Simulation summary

Formula	Symmetry	Functional	Result
RbNa2YCl6	R3	DFT (PBEsol)	elastic tensor component C13 11.53 GPa; elastic tensor component C33 24.59 GPa; elastic tensor component C44 7.57 GPa; VRH Poisson's ratio 0.327; longitudinal sound velocity v_l (polycrystalline) 3.182 km/s; polycrystalline shear wave velocity 1.614 km/s
Sr3Cu2Mg2P4	P-3m1	hybrid DFT (HSE06)	elastic tensor component C13 29.95 GPa; elastic tensor component C33 105.6 GPa; elastic tensor component C44 44.98 GPa; VRH Poisson's ratio 0.202; longitudinal sound velocity v_l (polycrystalline) 5.676 km/s; polycrystalline shear wave velocity 3.470 km/s
Sr2Cu2MgO2Se2	I4/mmm	DFT (PBEsol)	elastic tensor component C13 45.79 GPa; elastic tensor component C33 104.1 GPa; elastic tensor component C44 28.78 GPa; VRH Poisson's ratio 0.277; longitudinal sound velocity v_l (polycrystalline) 4.830 km/s; polycrystalline shear wave velocity 2.681 km/s
BeZn2S3	P3m1	DFT (PBEsol)	elastic tensor component C13 48.96 GPa; elastic tensor component C33 168.5 GPa; elastic tensor component C44 35.77 GPa; VRH Poisson's ratio 0.294; longitudinal sound velocity v_l (polycrystalline) 6.074 km/s; polycrystalline shear wave velocity 3.281 km/s
CdHfN2	P3m1	DFT (PBEsol)	elastic tensor component C13 101.9 GPa; elastic tensor component C33 343.5 GPa; elastic tensor component C44 25.94 GPa; VRH Poisson's ratio 0.346; longitudinal sound velocity v_l (polycrystalline) 5.164 km/s; polycrystalline shear wave velocity 2.506 km/s
RuRh2Pt	P4/mmm	DFT (PBEsol)	elastic tensor component C13 209.3 GPa; elastic tensor component C33 478.4 GPa; elastic tensor component C44 180.8 GPa; unscreened plasma energy averaged over polarisation directions 7.739 eV; Drude plasma frequency for light polarized in the basal plane 8.198 eV; intraband plasma energy for polarisation parallel to the c axis 6.728 eV
Zn2In2O5	R3m	DFT (PBEsol)	elastic tensor component C13 92.95 GPa; elastic tensor component C33 211.7 GPa; elastic tensor component C44 44.53 GPa; VRH Poisson's ratio 0.361; longitudinal sound velocity v_l (polycrystalline) 5.735 km/s; polycrystalline shear wave velocity 2.678 km/s
GaAlTe2	P-6m2	vdW-DF2	elastic tensor component C13 7.36 GPa; elastic tensor component C33 22.90 GPa; elastic tensor component C44 5.56 GPa; VRH Poisson's ratio 0.256
MgVN2	R-3m	DFT (PBEsol)	elastic tensor component C13 114.6 GPa; elastic tensor component C33 466.3 GPa; elastic tensor component C44 151.0 GPa; unscreened plasma energy averaged over polarisation directions 4.442 eV; Drude plasma frequency for light polarized in the basal plane 5.233 eV; intraband plasma energy for polarisation parallel to the c axis 2.104 eV
Pt2CuAl	P4/mmm	DFT (r2SCAN)	elastic tensor component C13 185.1 GPa; elastic tensor component C33 274.7 GPa; elastic tensor component C44 111.7 GPa; VRH Poisson's ratio 0.317; longitudinal sound velocity v_l (polycrystalline) 4.859 km/s; polycrystalline shear wave velocity 2.517 km/s
Hf3S4Se2	P3m1	rVV10	elastic tensor component C13 11.06 GPa; elastic tensor component C33 42.64 GPa; elastic tensor component C44 10.21 GPa; VRH Poisson's ratio 0.236
RbPbSbCl6	P312	DFT (PBEsol)	elastic tensor component C13 8.73 GPa; elastic tensor component C33 9.80 GPa; elastic tensor component C44 5.38 GPa; VRH Poisson's ratio 0.351; longitudinal sound velocity v_l (polycrystalline) 2.264 km/s; polycrystalline shear wave velocity 1.086 km/s
La2YGe	P4/mmm	DFT (PBEsol)	elastic tensor component C13 41.88 GPa; elastic tensor component C33 92.01 GPa; elastic tensor component C44 44.65 GPa; unscreened plasma energy averaged over polarisation directions 4.013 eV; Drude plasma frequency for light polarized in the basal plane 3.972 eV; intraband plasma energy for polarisation parallel to the c axis 4.095 eV
Mg2AsPS6	R3	HSE06+D3(BJ)	elastic tensor component C13 8.23 GPa; elastic tensor component C33 41.33 GPa; elastic tensor component C44 11.13 GPa; VRH Poisson's ratio 0.225
Na2CdSiSe4	I-42m	PBEsol+D4	elastic tensor component C13 17.35 GPa; elastic tensor component C33 90.86 GPa; elastic tensor component C44 11.67 GPa; VRH Poisson's ratio 0.309; longitudinal sound velocity v_l (polycrystalline) 3.354 km/s; polycrystalline shear wave velocity 1.762 km/s
ZrSHCl	R3m	DFT (LDA)	elastic tensor component C13 11.97 GPa; elastic tensor component C33 52.60 GPa; elastic tensor component C44 12.19 GPa; VRH Poisson's ratio 0.249
Cs3RbSe2	P-4m2	DFT (LDA)	elastic tensor component C13 12.61 GPa; elastic tensor component C33 27.61 GPa; elastic tensor component C44 2.61 GPa; VRH Poisson's ratio 0.388; longitudinal sound velocity v_l (polycrystalline) 2.409 km/s; polycrystalline shear wave velocity 1.032 km/s
Mo2RuNi	P4/mmm	DFT (PBEsol)	elastic tensor component C13 215.3 GPa; elastic tensor component C33 435.3 GPa; elastic tensor component C44 172.9 GPa; unscreened plasma energy averaged over polarisation directions 6.444 eV; Drude plasma frequency for light polarized in the basal plane 6.395 eV; intraband plasma energy for polarisation parallel to the c axis 6.542 eV
NbGe2 (niobium digermanide)	I4/mmm	DFT (LDA)	elastic tensor component C13 85.92 GPa; elastic tensor component C33 350.7 GPa; elastic tensor component C44 162.9 GPa; VRH Poisson's ratio 0.189; longitudinal sound velocity v_l (polycrystalline) 6.307 km/s; polycrystalline shear wave velocity 3.908 km/s
BaPb2Te3	P-3m1	DFT (PBEsol)	elastic tensor component C13 32.43 GPa; elastic tensor component C33 58.33 GPa; elastic tensor component C44 36.74 GPa; VRH Poisson's ratio 0.269; longitudinal sound velocity v_l (polycrystalline) 3.099 km/s; polycrystalline shear wave velocity 1.743 km/s
CaRuAl2	P4/mmm	SOGGA11	elastic tensor component C13 37.03 GPa; elastic tensor component C33 103.4 GPa; elastic tensor component C44 51.39 GPa; VRH Poisson's ratio 0.205; longitudinal sound velocity v_l (polycrystalline) 5.780 km/s; polycrystalline shear wave velocity 3.520 km/s
PbCaF4	P4/mmm	DFT (PBEsol)	elastic tensor component C13 55.61 GPa; elastic tensor component C33 145.7 GPa; elastic tensor component C44 25.64 GPa; VRH Poisson's ratio 0.329; longitudinal sound velocity v_l (polycrystalline) 4.527 km/s; polycrystalline shear wave velocity 2.288 km/s
SnGe2SiSe8	P-4	DFT (PBEsol)	elastic tensor component C13 19.56 GPa; elastic tensor component C33 34.40 GPa; elastic tensor component C44 18.95 GPa; VRH Poisson's ratio 0.246; longitudinal sound velocity v_l (polycrystalline) 2.633 km/s; polycrystalline shear wave velocity 1.528 km/s
HgSbAs	R3m	DFT (PBEsol)	elastic tensor component C13 16.46 GPa; elastic tensor component C33 33.22 GPa; elastic tensor component C44 12.03 GPa; VRH Poisson's ratio 0.297; longitudinal sound velocity v_l (polycrystalline) 2.341 km/s; polycrystalline shear wave velocity 1.258 km/s